Computed values

crystal & system & functional & remark & result \\
\hline
TiSi$_2$(001) (Strukturbericht C54, clean surface) & surface Ti atom (bonded to 8 Si, and to I of the adsorbate; 0.1 Å above the adsorbate-free surface's top heavy atom; one of 2 alike) beside reacted SiH2I2 (split into SiH2 (on Si and Ti) and 2 × I (on Ti)), at a coverage of 0.64/nm² & r2SCAN on r2SCAN+rVV10 geometries & the thin slab distorts; the surface is metastable, as it has a lower form; other products may be lower & net Bader charge of the titanium atom in the ground state 1.32 e; Bader atomic charge q(Ti) in the core-hole final state, hole charge counted 0.91 e; initial-state Ti 2p3/2 CLS range over like atoms (max − min) 0.14 eV \\
bare TiN (100) substrate & surface Ti atom (bonded to 5 N, and to F of the adsorbate; 0.2 Å above the adsorbate-free surface's top heavy atom) beside the adsorbed product of the step MoF6 → MoF5* + F*, at a coverage of 0.86/nm² & r2SCAN on r2SCAN+rVV10 geometries & the program warned about the relaxation's electronic state; may be in another magnetic state; the product may have lower forms; may include a change of magnetic state & Bader atomic charge q(Ti) in the core-hole final state, hole charge counted 1.64 e; site-resolved Ti spin moment after core-hole creation 1.72 μ_B \\